First-principles data

According to HSE03, a (110) slab of tetragonal PdNi2Al3 in P4/mmm (thickness t = 10.3 Å) has a theoretical bandgap energy of 0.00 eV.
According to DFT-r2SCAN, neutral antisite copper on the titanium sublattice (next to 5 Al, 7 Cu and 4 Ti) in orthorhombic TiCuAl in Amm2 (supercell size: 36 atoms, reference: pure elements) has an energy of formation of 1.26 eV.
According to DFT (LDA), indium on the tin site in monoclinic SnSb4Se7 in P2_1/m (on 1 of 4 sublattice sites) has a substitution energy of 0.25 eV.
According to AM05, boron on the aluminum site in rhombohedral perovskite LaAlO3 (on 1 of 8 sublattice sites) has a theoretical widest gap in the density of states around EF of 3.547 eV and a theoretical ε(lowest unoccupied) − ε(highest occupied) of 3.547 eV. In the lab, undoped LaAlO3 (perovskite, R-3c) shows a band gap of 5.6 eV.